Simulation summary

Within r2SCAN on r2SCAN+rVV10 geometries, a surface Ru atom (bonded to H, O and 9 Ru, and to C of the adsorbate; 1.1 Å below the adsorbate-free surface's top heavy atom) beside the adsorbed product of the step Ru(EtCp)2 → C14H17Ru* + H* (Ru(EtCp)2 dissociates at a C-H bond of an ethyl's CH3) on Ru(0001) with one hcp-bound O atom per four top-layer Ru atoms (2×2 periodicity) (surface coverage 0.99 nm⁻²) (remark: the product may have lower forms) is found to have a ground-state partial charge on Ru from Bader analysis of 0.34 e and a Bader charge of Ru with the core hole (hole charge included) of 0.01 e.